Computed values

Calculations on one impact of a neutral 25 eV Ar atom on hydroxylated monoclinic HfO2(-111), with 2.3 terminal OH and 2.3 bridging OH per nm², after adding 3.1 HF per nm² (normal incidence, aimed 0.1 Å from the highest Hf atom, on a line passing 0.69 Å from an F 0.3 Å above the top and 0.10 Å from an Hf 1.6 Å below the top, slab at 0 K, at the moment of greatest force on the projectile) with r2SCAN molecular dynamics (remark: one trajectory, not a mean) yield a total force on the impinging particle of 24.5 eV/Å, a distance r from the incident particle to the nearest F atom of 1.61 Å and a projectile depth d below the host's uppermost atom (d < 0 above it) of -1.51 Å.
With DFT-PBEsol, we obtain for the Mo vacancy on Mo/Si-terminated C11b MoSi2(110) (ideal cut) (remark: the same calculation in r2SCAN missed its lab check on pure metals' adatoms; a lower path may exist; this ideal face wouldn't be stable in equilibrium) a migration barrier parallel to [-110] of 2.37 eV and a migration energy E_m for motion across [-110] of 2.49 eV.
With DFT (r2SCAN), we obtain for the vacancy-vacancy pair (Vac_{O}–Vac_{Sc}) in C-type scandium oxide (q = -3, Sc site (6 × O, 2.12 Å)) (remark: such values missed their lab check) a defect-induced change in the 1s binding energy of one oxygen atom 3.5 Å from the center of the defect (initial-state model, relative to the perfect crystal) of -0.55 eV.
With r2SCAN on HSE06 geometries, we obtain for the Mg-W pair (Mg_{Zn}–W_{In}) in InGaZnO4 (IGZO) (space group P2/m) (Ga and Zn ordered in rows, charge +2, spin 1/2, on the In site with 6 O at a mean 2.19 Å, about C1 symmetry, nucleus: Mg with 5 O at 1.95 to 2.18 Å, part of the defect, 3.6 Å from the atom with the most spin) (remark: sensitive to the k-mesh) a ²⁵Mg quadrupolar coupling constant C_Q of 6.16 MHz and a N↑ − N↓ in the atom's Voronoi cell of 0.000 electrons.
With DD-r2SCAN, we obtain for an Au atom occupying a Hf lattice site in ordered Hf0.5Zr0.5O2 (space group Pc) (total magnetic moment 1 μB for q = -4 and 0 μB for q = -5, metastable configuration at q = -4) (remark: one charge is never the lowest (negative U); it has rearranged away from the named sites; an unsure charge correction; such values missed their lab check) a FWHM at 0 K of the luminescence from electron capture by a centre of charge -4 of 0.48 eV.
With r2SCAN+rVV10, we obtain for the band of the Si-O stretch of OH bonded to Hf and Si (one mode per cell) at the reacting site before the step O-HfCl3* + iPrOH → O-HfCl2(OiPr)* + HCl (earlier: HfCl4 binds at O-H and loses Cl as HCl) on alpha-cristobalite SiO2 (101) surface carrying 4.9 × 10¹⁴ single silanols/cm² (cell area 1.6 nm²) (remark: such values missed their lab check in r2SCAN+rVV10; less sure, as it couples to atoms that were held) a band position (harmonic approximation) of 830 cm^-1 and a harmonic frequency of the deuterated isotopologue (D replacing H) of 808 cm^-1.
Calculations on a Zn atom (with a share of the trapped electrons; neighbours O at 1.92, 2.07 and 2.34 Å; nearest metal In at 2.53 Å; 4.04 Å from the defect) at interstitial H (charge -1; as a hydroxyl; nearest metals Zn at 2.3 Å, Zn at 2.4 Å, Ga at 2.6 Å, Zn at 2.8 Å and Ga at 3.1 Å) in amorphous multicomponent oxide with In, Ga and Zn cations in a mole ratio of 1:2:1 with LAK on r2SCAN geometries (remark: such values missed their lab check; a learned potential made the glass; metals trap two of the electrons, and in HSE06 such forms are almost never as stable as charge +1) yield a nuclear quadrupole coupling constant C_Q of ⁶⁷Zn of 30.9 MHz and a η (EFG) of 0.85.
With transition-state theory with Eckart tunneling on PBE0-D3(BJ)//ωB97X-D3(BJ), we obtain for the gas-phase abstraction Ru(cod)(CO)3 + Cl → Ru(cyclo[CH2CH2CHCHCH2CHCHCH])(CO)3 + HCl (cod: 1,5-cyclooctadiene) (remark: not checked against measurements; in ωB97M-V at 300 °C it's limited by collisions, so only an upper bound; overstated, as the saddle lies below the reactants) a log10 of the high-pressure-limit rate constant (cm³ molecule⁻¹ s⁻¹) at 100 °C of -9.4, a log10 of the high-pressure-limit rate constant (cm³ molecule⁻¹ s⁻¹) at 200 °C of -9.4, a log10 of the high-pressure-limit rate constant (cm³ molecule⁻¹ s⁻¹) at 300 °C of -9.3 and a log10 of the high-pressure-limit rate constant (cm³ molecule⁻¹ s⁻¹) at 400 °C of -9.3.
With rev-vdW-DF2//r2SCAN+rVV10, we obtain for the reaction La(OiPr)2* + F* + iPrOH(g) → La(OiPr)3* + HF(g) at a top La atom (originally bonded to 9 F) on LaF3(0001) surface (1.33 nm² surface cell) (remark: not checked against measurements) a ligand-uptake reaction energy of 0.46 eV.
Calculations on the Mg-F pair (Mg_{Si}–F_{i}) in 4H-silicon carbide (Si_h site, net magnetic moment 0 μB at q = -1 and 1 μB at q = -2, not the lowest-energy form but a metastable one at q = -1) with HISS (remark: a lower electronic state was found; one charge is never the lowest (negative U); such values missed their lab check) yield a relaxation energy in charge state -1, from the equilibrium geometry of charge state -2 of 2.01 eV.
With CCSD(T)//ωB97X-D3(BJ), we obtain for the gas-phase protolysis BH2Br + H2 → BH3 + HBr (remark: the same calculation in ωB97M-V missed its lab check on activation energies; its basis overbinds saddles with such heavy atoms, so the barrier is probably too low) an activation enthalpy at 298 K relative to the separated reactants on the singlet surface of 98.2 kJ/mol.
With DFT (r2SCAN), we obtain for an O atom (bonded to 2 In and 1 Ga; 3.91 Å from the defect) at interstitial H (charge -1; as a hydroxyl; nearest metals Zn at 2.3 Å, Zn at 2.4 Å, Zn at 2.5 Å, Zn at 2.6 Å and In at 2.8 Å) in amorphous multicomponent oxide with In, Ga and Zn cations in a mole ratio of 2:1:3 (remark: not checked against measurements; a learned potential made the glass; metals trap two of the electrons, and in HSE06 such forms are almost never as stable as charge +1; includes a lasting rearrangement of the glass; without the cell's charged background, about 0.2 eV higher per unit of positive charge; with the core hole its sign may differ) an initial-state contribution to the O 1s binding energy shift from the average over O atoms in the defect-free film of 0.30 eV and an initial-state O 1s core-level binding energy shift relative to the same atom in the defect-free structure of 0.16 eV.